First-principles data

According to HSE06, the tetragonal P42/nmc phase of Hf₀.₂₅Zr₀.₇₅O₂ with 4.69% of the O sublattice left vacant without charge compensation (fully relaxed, single Zr₂₄Hf₈O₆₁ SQS) (remark: the same calculation in r2SCAN+rVV10 missed its lab check) has a ⟨ε^S⟩, static relative permittivity of 55.6, a lowest principal low-frequency permittivity at constant strain, electronic plus ionic of 18.6, an intermediate principal component of the static permittivity tensor (clamped) of 72.2 and a largest eigenvalue of the static dielectric tensor at fixed strain of 76.0.
At the PBE0-D3(BJ)//ωB97X-D3(BJ) level, electron-impact dissociative attachment of MoH₂F₂ gas forming MoHF₂ and H⁻ (remark: not checked against measurements; a ground state's spin is unsure) shows a 0 K thermochemical threshold energy of 1.91 eV.
According to ωB97M-V//ωB97X-D3(BJ), the gas-phase dissociative electron attachment e⁻ + WOF4(NHMe2) → WOF3(NHMe2)⁻ + F (remark: not checked against measurements; a ground state's spin is unsure) has a 0 K thermochemical threshold energy of 4.10 eV.
At the r2SCAN level, a defect pair of C-site O and H at an interstitial site (O_C–Hᵢ) in 3C-CSi (lowest-energy structure taken separately for each charge) (remark: the pair may not be bound; one charge would lose its carrier to a band; not checked against measurements) shows a (1+/3+) charge transition level above the VBM of -0.03 eV, a pressure dependence of the (+3/+1) level above E_V, d(E_T − E_V)/dP of 7 meV/GPa and a d[E_C − ε(+3/+1)]/dP of -10 meV/GPa.
According to r2SCAN, self-trapped holes (a peroxide at charge +2) in amorphous In-Zn oxide (In:Zn = 1:1) (on atoms within a few Å of an O site at the top of the valence band, originally bonded to Zn at 1.90 Å, Zn at 1.92 Å, In at 2.13 Å, Fermi level at the conduction band minimum, against the perfect film) (remark: a learned potential made the glass; not checked against measurements, and a related check on crystals missed; one site in one model; includes a lasting rearrangement of the glass; the holes would rather be in the valence band) has a formation energy in charge state +2 of 2.14 eV.
According to PBE0-D3(BJ)/SMD//B3LYP-D4 with no outer waters, the aqueous conversion of [Bi(NH3)3(H2O)3]³⁺ (roughly octahedral, singlet) to [Bi(NH3)3(H2O)2]³⁺ (square pyramidal, singlet) (water in the balanced reaction taken as liquid) (remark: not checked against measurements) has a standard-state Gibbs free energy change (25 °C) of 3.6 kJ mol⁻¹.
At the r2SCAN level, a defect pair of Ga-site Al and H at an interstitial site (Al_Ga–Hᵢ) in monoclinic GaInO₄Zn (P2/m, monoclinic) (Ga and Zn ordered in rows, charge +1, C1 but nearly Cs symmetry, local vibrational mode: the 3rd highest of 4) (remark: its lab check passed, but had no case like this; may lie within the host's longitudinal optical band) shows a deuterium isotopic shift Δν in the harmonic approximation (D substituted for the defect H) of -2.5 cm-1 and a harmonic isotopic frequency ratio ω_H/ω_D (D substituted for the H atom of the defect) of 1.003.
According to optB86b-vdW on r2SCAN geometries, Ru on Si's site in MoSi2 (I4/mmm) (remark: not checked against measurements; may not be converged with the cell's size) has a dissolution energy of Ru with elemental bulk Ru and Si as reference states of 3.31 eV.
At the r2SCAN+rVV10 level, tetragonal (P42/nmc) ZrO2 with Ba on 6.25% of the cation sites and compensating vacancies on 3.12% of the O sites (stress-free, one quasi-random Zr30Ba2O62 cell) (remark: the tetragonal cell is distorted, and is tetragonal only on average) shows a mean atomic charge of Ba from Bader analysis of 1.55 e, a mean atomic charge of Zr from Bader analysis of 2.69 e and a mean atomic charge of O from Bader analysis of -1.35 e.
At the LDA on r2SCAN+rVV10 geometries level, a freestanding HfO₂ thin film with (111) surfaces and 5 cation layers derived from the cubic P4̄3m structure (each face losing 2 O per 44 Å² and gaining 2 F for every O lost) (remark: not checked against measurements) shows a bulk energy of the parent phase with respect to monoclinic P21/c bulk of 127.7 meV per cation.
At the rev-vdW-DF2 level, a parallel bilayer of boron phosphide on WS2 in AbA Ab stacking (site letters run upward, cations lowercase and anions uppercase, layers constrained to equal in-plane lattice constants) (remark: not checked against measurements; sensitive to the choice of valence shells) shows an energy relative to AbA Bc stacking of 44.95 meV per unit cell and an interlayer distance between facing atomic planes of 3.608 Å.
According to r2SCAN + defect scattering theory, Zr-site Ge (Ge_Zr) in orthorhombic Si₂Zr (Cmcm, orthorhombic) (remark: not checked against measurements) has an isotropic average of the dilute-limit defect resistivity per at.% of 20.4 μΩ cm per at.%, a dilute-limit defect resistivity per at.% for current along a of 14.6 μΩ cm per at.%, a b-axis residual resistivity per atomic percent in the dilute limit of 33.1 μΩ cm per at.% and a c-axis residual resistivity per atomic percent in the dilute limit of 13.5 μΩ cm per at.%.
At the LDA level, wurtzite Al₀.₇₅Sc₀.₂₅N co-doped with Si on 4.17% of cation sites and C on 4.17% of anion sites (fully relaxed, single Al₃₄Sc₁₂Si₂C₂N₄₆ SQS) (remark: not checked against measurements) shows a cell length a of 3.205 Å and a cell length c of 4.929 Å.
According to ωB97M-V//ωB97X-D3(BJ), the gas-phase ion-pair formation e⁻ + CH2FCH=CH2 → allyl⁺ + F⁻ + e⁻ (parent molecule: 3-fluoropropene, allyl: allyl radical) (remark: not checked against measurements) has a 0 K thermochemical threshold energy of 8.85 eV.
At the CCSD(T)//PBE0-D3(BJ) level, the gas-phase reaction TaCl2(NH2)3 → TaCl(NH2)3 + Cl shows a bond dissociation enthalpy (BDE) at 298 K of 413.4 kJ mol⁻¹.
At the PBEsol level, wurtzite Zn₀.₆₇Mg₀.₃₃O with yttrium substituted on 4.17% of cation sites and a compensating cation-vacancy concentration of 2.08% of cation sites (zero pressure, one Zn₂₉Mg₁₆Y₂O₄₈ SQS, single-domain state) (remark: not checked against measurements) shows an elastic constant C11 of 184 GPa, an elastic constant C12 of 111 GPa, an elastic constant C13 of 95 GPa, an elastic constant C33 of 158 GPa and an elastic constant C44 of 41 GPa.
According to r2SCAN molecular dynamics, one impact of a neutral 25 eV Ar atom on clean Si(100)-p(2×2) asymmetric-dimer surface after addition of 10.2 Cl/nm² (incident along the normal, aimed at a point 0.1 Å from the highest atom, which is Cl, on a line that passes 0.10 Å from Cl 1.0 Å above the top and 1.68 Å from Si at the top, slab at 0 K) (remark: not checked against measurements; a longer run might end differently; one trajectory, not a mean) has a number of the slab's bonds left broken (between the atoms that remain, after relaxing) of 2 and a number of new bonds in the slab (between the atoms that remain, after relaxing) of 2.
At the rev-vdW-DF2//r2SCAN+rVV10 level, TaCl₅ adsorbed on unsupported graphene (molecularly adsorbed at 0.77 per nm²) (remark: not checked against measurements) shows an adsorption energy, negative when adsorption is favourable of -0.45 eV.
At the ωB97M-V/SMD//B3LYP-D4 with 12 explicit outer waters level, [Ru(C₃H₄N₂)(H₂O)₅]^3+ + C₃H₄N₂ <=> [Ru(C₃H₄N₂)₂(H₂O)₄]^3+ + H₂O (aqueous) (ligand, in any protonation state: pyrazole) (remark: this method missed its lab check; the method's mean absolute error on like measurements is 1.8 log units) shows a log10 K_assoc at T = 25 °C of 8.4 and a standard molar Gibbs energy of reaction at 25 °C of -47.8 kJ mol⁻¹.
At the HSE06 on r2SCAN geometries level, an O atom (bonded to 4 In; 3.86 Å from the defect) at an O vacancy holding one H (charge +1; as H on metal; the missing O was bonded to 2 In and 2 Ga; nearest metals In at 2.0 Å, Ga at 2.3 Å, In at 2.3 Å, Ga at 2.4 Å and In at 2.9 Å) in amorphous mixed oxide of indium, gallium and zinc in the atomic proportions 3:2:1 (remark: such values missed their lab check; a learned potential made the glass) shows a ¹⁷O quadrupole coupling constant (C_Q) of 2.66 MHz.
According to r2SCAN+rVV10, antipolar orthorhombic (Pbca) HfO2 with Y on 12.5% of the cation sites and Ta on 12.5% of the cation sites (stress-free, one quasi-random Hf24Y4Ta4O64 cell) has a V/N_cation of 33.25 Å3.
At the scalar-relativistic r2SCAN level, a pair of neutral K and Cd atoms in vacuum (lowest-energy electronic solution found, interaction potential in units of the bare nucleus–nucleus Coulomb energy) (remark: not checked against measurements) shows a screening function χ at an internuclear separation of 1.2 Å of 0.00580, a screening function χ at an internuclear separation of 1.3 Å of 0.00435, a screening function χ at an internuclear separation of 1.4 Å of 0.00327, a screening function χ at an internuclear separation of 1.5 Å of 0.00247, a screening function χ at an internuclear separation of 1.6 Å of 0.00188 and a screening function χ at an internuclear separation of 1.8 Å of 0.00113.
According to RPBE ΔSCF on r2SCAN+rVV10 geometries, an O atom (bonded to H and C, and to Ti of the surface) of intact adsorbed iPrOH on clean C54-TiSi₂(001) (0.64 nm⁻² coverage) (remark: its lab check passed, but had no case like this; the thin slab distorts; the surface is metastable, as it has a lower form) has an O 1s binding energy (referenced to the Fermi level, calibrated to one measured line) of 534.00 eV.
According to vdW-DF2, Ni(EtCp)2 adsorbed on bare Cu(111) (coverage 0.67 per nm², reacted: split into NiC7H9 (on Cu) and C7H9 (on Cu), 5 Ni-C bonds opened) (remark: the same calculation in r2SCAN+rVV10 missed its lab check; other products may be lower) has a reactive adsorption energy E_ads vs. gas-phase adsorbate (more negative = stronger binding) of -1.38 eV.
According to r2SCAN+rVV10//rev-vdW-DF2, the splitting of CH₃C(C)CH₂* into CH₃CC* and CH₂* on the Al₃Ta(110) surface with aluminum as the outermost layer (remark: the same calculation in rev-vdW-DF2 missed its lab check) has an activation energy (E_a) relative to the adsorbed reactant state of 1.18 eV.
At the PBE0-D3(BJ)/SMD//B3LYP-D4 with 12 explicit outer waters level, the aqueous equilibrium [CrO3(OH)]⁻ + Cl⁻ + H⁺ ⇌ [CrO3Cl]⁻ + H2O (remark: not checked against measurements, and ωB97M-V/SMD's mean absolute error on binding constants is 1.8 log units) shows a base-10 logarithm of the equilibrium constant at 25 °C of -3.5.
At the r2SCAN level, 4H-SiC (space group P6₃mc) in which Bi replaces 2.78% of the C atoms (1.3×10²¹ cm⁻³) (ordered array of neutral impurities on hexagonal (h) sites, 4 nearest-neighbor Si, pure host's r2SCAN lattice, local symmetry 3m, spin-orbit coupling neglected) (remark: the same calculation in HSE06 missed its lab check; another form is close in energy, and other methods may prefer it) shows a Drude effective mass of the dopant-free host with as many conduction electrons, modelled with rigid bands of 0.443 m_0 and an unscreened intraband plasma energy ħω_p of the dopant-free host with the Fermi level rigidly shifted to the same electron density of 2.04 eV.
At the PBEsol on HSE06 geometries level, Si-site Fe (Fe_Si) in β-N₄Si₃ (charge 0, spin 2, about Cs symmetry, nucleus: Si with 4 N at 1.71 to 1.74 Å, 3.08 Å from the atom with the most spin, mean of 6 alike) (remark: the ground state is unsure) shows a N↑ − N↓ in the atom's Voronoi cell of 0.018 electrons.
At the ωB97M-V//r2SCAN+rVV10 level, the reaction O-H* + MoO2Br2 → O-MoO2Br* + HBr on amorphous Al2O3 with 7.2 OH per nm² (1.11 nm² cell) (remark: not checked against measurements; one patch of a glass that a learned potential made; other bonds change too; the slab has a lower form) shows a reaction energy from the separated reactants to the adsorbed products of -1.48 eV, an overall reaction energy, separated reactants to separated products of -1.01 eV and a product desorption energy of 0.48 eV.
According to r2SCAN-D4/SMD//B3LYP-D4, the cleavage of the Si–Sn bond by aqueous OH⁻ in the SiF₃-SnH₃ cluster model of SiGeSn (3 extra explicit H2O, [etchant] = 1 M, associative pathway) (remark: this method missed its lab check) has a complexation free energy at 25 °C (reactant complex minus separated reactants) of 33.3 kJ mol⁻¹, a relative free energy ΔG of the adduct IM1 at 25 °C (separated reactants taken as zero) of -67.8 kJ mol⁻¹, a ΔG‡(TS2) with respect to the separated reactants for Si–Sn bond scission at 25 °C of -56.0 kJ mol⁻¹, a Gibbs free energy of the second intermediate (bond cleaved, new group on the central atom) relative to the separated reactants at 25 °C of -83.7 kJ mol⁻¹, a ΔG‡ for Si-O bond formation via TS3 measured from the separated reactants at 25 °C of -76.5 kJ mol⁻¹ and a G_rel of intermediate 3 (bond cleaved, new substituent on the central atom, 25 °C, zero at isolated reactants) of -92.2 kJ mol⁻¹.
At the r2SCAN with spin–orbit coupling level, tetragonal AsLaNiO (P4/nmm, tetragonal) (r2SCAN-optimized geometry) shows an average Fermi velocity of 5.14 ×10⁵ m/s.
At the r2SCAN-D4/SMD//B3LYP-D4 level, SiH(GeH₃)F–GeH₃ + H2O (aqueous Si–Ge cleavage, SiGe cluster model) (3 additional explicit water molecules, pure water, associative mechanism) (remark: this method missed its lab check; the change with temperature is unreliable; ωB97M-V's barriers for Ge and SiGe are far above those from measured etch rates) shows a log10 of the pseudo-first-order Eyring rate constant per bond in s⁻¹ at 80 °C in pure water of 1.4 and a log10 of the pseudo-first-order Eyring rate constant per bond in s⁻¹ at 160 °C in pure water of 2.1.